Calculated properties

Formula, Symmetry, System, Method, Result, measured
delafossite CuAlO2, No. 166, -, PBEsol+D3, computed lowest direct bandgap 2.607 eV, -
gallium aluminum arsenide (GaAl2As3), No. 119, in the GaAl2P3 lattice, HSE06@PBE, computed lowest direct bandgap 2.226 eV, -
W-Al compound WAl5, No. 182, -, DFT-r2SCAN, density 5.854 g/cc; ⟨dNN⟩ 2.736 Å; a 4.863 Å; c lattice constant 8.829 Å; average distance from the W site to its 12 nearest neighbors 2.770 Å, WAl5 (P63): density 5.742 g/cm³ (X-ray)
MgCl2, -, sheet, DFT-HSE06, electron affinity (EA) 1.69 eV, -